Computed values

- Ag5F4Br in I4/m, (100) surface, film 7.8 angstroms in thickness: HSE06 (remark: doubtful: the cells may differ in a second way, such as a distortion that only some of them made, so their differences needn't come from the stated change) electron affinity (EA) 4.2 eV
- RbLi2F3 in I4/mmm, (100) surface, film 3.9 angstroms in thickness: optPBE-vdW electron affinity (EA) 1.7 eV
- antifluorite Mg2Ge in Fm-3m, (110) surface, 13.5 Å film: rSCAN electron affinity (EA) 3.4 eV
- rutile hafnium oxide, (001) surface, film 4.8 angstroms in thickness: r2SCAN electron affinity (EA) 1.9 eV; vs measured: HfO2 (phase not stated): electron affinity = 2.7 eV
- Li3NbO4 in Pmn21, (110) surface, 8.5 Å film: r2SCAN electron affinity (EA) 0.9 eV
- YInSe2 in R3m, (11-20) surface, film 4.0 angstroms in thickness: EV93 electron affinity (EA) 2.7 eV
- MgCd2S2Te in P3m1, (11-20) surface, 4.2 Å film: PBEsol electron affinity (EA) 3.5 eV
- EuMoO4 in I41/a, (001) surface, 8.6 Å film: r2SCAN electron affinity (EA) 3.7 eV
- BeCdZnTe3 in P3m1, (11-20) surface, film 8.5 angstroms in thickness: r2SCAN electron affinity (EA) 3.2 eV
- iron vanadate-IV, (001) surface, film 9.5 angstroms in thickness: HSE06 (remark: not the ground state) electron affinity (EA) 5.2 eV
- TiPtO4 in I41md, (100) surface, 9.7 Å film: HSE12+SOC (remark: doubtful: the k-points may have missed a band edge, or a crossing of bands) electron affinity (EA) 7.2 eV
- Ge3S2I2 in C2/m, 2D sheet, 1L nanosheet: r²SCAN+rVV10 electron affinity (EA) 4.1 eV
- SrLaAsS in R3m, (11-20) surface, film 6.5 angstroms in thickness: HSE06 electron affinity (EA) 2.8 eV
- CaBi2O4 in Fdd2, (010) surface, film 14.9 angstroms in thickness: PBEsol electron affinity (EA) 2.7 eV
- Sr3SeTe2 in Immm, (100) surface, film 9.1 angstroms in thickness: PBEsol electron affinity (EA) 2.5 eV
- SrZnCl4 in I41/a, (001) surface, 7.1 Å film: PBEsol electron affinity (EA) 3.0 eV
- ordered Cs0.4Li0.6Br in C2/m, (010) surface, film 6.5 angstroms in thickness: HISS+SOC electron affinity (EA) 1.4 eV
- ScBi3Se6 in P21/m, (010) surface, 6.0 Å film: HSE06 electron affinity (EA) 4.1 eV
- RhSeI in P21/m, 2D sheet, 1L nanosheet: LDA electron affinity (EA) 4.3 eV
- AlBP2 in Pmn21, (100) surface, film 15.5 angstroms in thickness: HSE06 electron affinity (EA) 3.6 eV
- Ag2AlF5, thin film exposing the (010) face, slab thickness of about 14 Å, indexed in the ordered cell, F atoms nearest the surface replaced with H: PBEsol electron affinity (EA) 4.8 eV
- Al2BAs3, (010) film, about 11 Å thick (on the ordered crystal's own axes), with P for the outermost As: PBEsol electron affinity (EA) 4.1 eV
- Cs3Au2Br in P4/mmm, (110) surface, film 5.9 angstroms in thickness: HSE06 electron affinity (EA) 1.5 eV
- rubidium hydrosulfide (RbHS) in P21/m, (010) surface, film 5.0 angstroms in thickness: PBEsol electron affinity (EA) 1.7 eV